DFT results

amorphous InGaZnO4 of low density (5.53 g/cm³), O atom (bonded to 2 In and 2 Zn; 3.59 Å from the defect) at an O vacancy (charge 0; the missing O was bonded to 3 In and 1 Zn; nearest metals In at 1.7 Å, Zn at 2.0 Å, In at 2.5 Å, In at 2.9 Å and In at 2.9 Å)
functional: HSE06 on r²SCAN geometries
remark: such values missed their lab check; a learned potential made the glass
¹⁷O quadrupolar coupling constant C_Q: 2.46 MHz